Computed values

At the r2SCAN level, double perovskite La2ZnRhO6 (remark: the magnetic order is undecided) shows a largest atomic magnetic moment of 0.52 Bohr magnetons, a magnetization of 0.09 T and an energy of the lowest non-ferromagnetic order relative to the ferromagnetic state of 1 meV per magnetic atom.
According to r2SCAN+rVV10, cesium lanthanum cobalt sulfide (Cs2La2CoS5) [P3m1, #156] has a largest atomic magnetic moment of 2.41 Bohr magnetons, a magnetization of 0.00 T and an energy of the lowest non-ferromagnetic order relative to the ferromagnetic state of -58 meV per magnetic atom.
According to r2SCAN, Th2Co15Al2 intermetallic [R-3m, #166] has a largest atomic magnetic moment of 1.79 Bohr magnetons, a magnetization of 1.04 T, a Fermi-level spin polarization magnitude of 45 % and an energy of the lowest non-ferromagnetic order relative to the ferromagnetic state of 150 meV per magnetic atom.
According to PBEsol, titanium iron arsenide (TiFeAs) [P4/nmm, #129] (remark: the magnetic order is undecided) has a largest atomic magnetic moment of 0.63 Bohr magnetons, a magnetization of 0.16 T, a Fermi-level spin polarization magnitude of 54 % and an energy of the lowest non-ferromagnetic order relative to the ferromagnetic state of 2 meV per magnetic atom.